| compound | space group | case | functional | remark | volume [Å³ per atom] |
|---|---|---|---|---|---|
| Ni8GeSi7 | Pm | (100) in-plane biaxial strain of +1% | GFN1-xTB (tight binding) | doubtful: it relaxed to a cell whose proportions differ from the given one's by over 8% | 14.0 |
| SnS2 | I-42d | - | PBE+D3(BJ) | - | 26.5 |
| AgZn2GaO4 | P2/m | under 6 GPa | DFT-PBEsol | - | 10.9 |
| TiAs | Fm-3m | - | DFT-r2SCAN | - | 17.3 |